{"compound": "InGaSeS", "space_group": "P3m1", "system": "at 1 GPa", "method": "PBE+D3(BJ)", "m_e* [m_e]": 0.12}
{"compound": "orthorhombic O₂SZn₃", "space_group": "Cmc2₁", "method": "DFT-PBE", "m_e* [m_e]": 0.15}
{"compound": "monoclinic ordered PbS₀.₅Te₀.₂₅Se₀.₂₅", "space_group": "Pm", "method": "rVV10", "m_e* [m_e]": 0.26}
{"compound": "tetragonal AlIn₅P₆", "space_group": "P4̄m2", "method": "DFT-PBEsol", "m_e* [m_e]": 0.08}